First-principles data

With r2SCAN meta-GGA, we obtain for an O atom (bonded to 2 In and 1 Ga at 1.83 to 2.06 Å) in amorphous form of InGaZnO<sub>4</sub> (defect-free, melt-quenched sample 5) (remark: such values missed their lab check; a learned potential made the glass) a ¹⁷O QCC (C_Q) of 5.39 MHz and an asymmetry parameter of the nuclear quadrupole interaction of 0.31.